amorphous InGaZnO₄ with a low mass density of 5.24 g cm⁻³, O atom (neighbours Ga at 1.89 Å (which has 4 O), In at 2.03 Å (4 O), Zn at 2.09 Å (4 O); 2.01 Å from the defect) at an O vacancy (charge 0; the missing O was bonded to 1 In, 2 Ga and 1 Zn; nearest metals Zn at 1.7 Å, Ga at 1.8 Å, Ga at 1.9 Å, In at 2.5 Å and Zn at 3.7 Å) | LAK ΔSCF on r²SCAN geometries (remark: not checked against measurements; a learned potential made the glass) | O 1s core-level binding energy shift relative to the O average in the defect-free film -0.32 eV